Computed values

Task: estimate the optB86b-vdW result for a neutral Cu interstitial in CaMg2Cu2 (space group I4/mmm) (25-atom cell, from the pure elements) (remark: doubtful: it includes the strain energy of another functional's geometry).
Answer: E_f 1.0 eV

Q: What does MS-B86bl give for neutral antisite Al on the Pt sublattice in BaPtAl2 (space group Cmcm, No. 63) (32-atom supercell, referenced to the pure elements) (remark: doubtful: it includes the strain energy of another functional's geometry)?
A: The E_f is 2.4 eV.

Task: estimate the DFT-PBEsol result for a neutral Li-site vacancy in RbLiCdS2 (space group C2/m, No. 12) (30-atom supercell, referenced to the pure elements).
Answer: E_f 3.3 eV

Task: estimate the SevenNet-l3i5 (machine-learned potential) result for a neutral Sb-site vacancy in Ca2Pd3Sb2 (space group C2/m, No. 12) (28-atom supercell, referenced to the pure elements).
Answer: E_f 2.0 eV

Q: What does SevenNet-l3i5 (machine-learned potential) give for a neutral Ge-on-Si antisite (site 6 of 6) in GeSi5 (space group R3) (48-atom cell, Si-rich)?
A: The E_f is -0.2 eV.

Task: estimate the mBEEF result for a neutral Al vacancy (site 4 of 4) in Sc2GaAl5N8 (space group Cm) (64-atom cell, from the pure elements) (remark: doubtful: it includes the strain energy of another functional's geometry).
Answer: E_f 8.7 eV

Task: estimate the r2SCAN+SOC result for a neutral Ge-on-C antisite (site 1 of 4) in Ge7SiC4 (space group P3m1) (36-atom cell, from the pure elements) (remark: doubtful: it includes the strain energy of another functional's geometry).
Answer: E_f -0.6 eV

Q: What does DFT-PBEsol give for a neutral Al-on-Ir antisite in Ti3Ir2NiInAl2 (space group Amm2) (27-atom cell, from the pure elements)?
A: The E_f is 1.4 eV.